| Crystal | Space group | System | Functional | Remark | Result | experimental value |
|---|---|---|---|---|---|---|
| Au2O3 | Fdd2, orthorhombic | neutral point defect V_O (2-fold site), 30-atom simulation cell, Au-rich chemical potentials | r2SCAN meta-GGA | - | defect formation enthalpy ΔHf 0.7 eV | - |
| TiAlGa2O6 | R3 | - | WC | - | magnetic moment per atom 0.1 μB per atom | - |
| Sc2TiSiO7 | Cm, monoclinic | - | SevenNet-0+D3(BJ) (machine-learned potential) | - | arithmetic mean of the Voigt and Reuss shear moduli 53.54 GPa; Young's modulus E in the Hill approximation 141.4 GPa; Voigt-Reuss-Hill Poisson ratio ν_VRH 0.320; polycrystalline P-wave velocity 7.722 km s⁻¹; speed of sound (shear waves, polycrystal) 3.970 km s⁻¹; Debye temperature (elastic) 572.7 K | - |
| Al3InP2As2 | Fmm2, orthorhombic | - | PBE+D4 | - | harmonic mean of the directional hole effective masses 0.247 m_e | - |
| CuAl7 | P2/m, monoclinic | neutral point defect V_Cu, 32-atom simulation cell | r2SCAN meta-GGA | - | density of states N(E) averaged over approximately EF ± 0.4 eV 0.362 states/eV per atom | - |
| GeSb2Se2Te2 | R3m, rhombohedral | ultrathin sheet, 2-layer slab | HSE06 hybrid DFT | doubtful: the gap is so narrow that the bands may be crossed or inverted | calculated Eg 0.1 eV | - |
| Zn15P2S13 | P1, triclinic | far configuration | DFT (PBE) | doubtful | pairwise interaction energy ΔE_int (positive = repulsive) -0.099 eV | - |
| CdCl2 | R-3m, rhombohedral | ultrathin sheet, 1 monolayer | DFT-LDA | - | E_vac − E_VBM 8.0 eV | - |
| TiIn3O6 | R3 | - | RPBE+U | - | magnetic moment per atom 0.1 μB per atom | - |
| corundum-type In2O3(0001) surface | R-3c, rhombohedral | 7.3 Å thin film | HSE06@PBE | - | calculated min. direct gap 3.032 eV | bulk In2O3 (Ia-3): band gap 2.6 eV |
| AlGaMgO4(11-20) surface | R3m, rhombohedral | 7.9 Å thin film | vdW-DF | doubtful: it includes the strain energy of another functional's geometry | surface energy γ 0.9 J/m² | - |
| Sn2GeSiO8 | P2 | Al substituting for Ge, 1 in 4 | r²SCAN+D3(BJ) | - | net μ_spin per cell 1 μB; maximum atom-resolved spin moment 0.104 μB | - |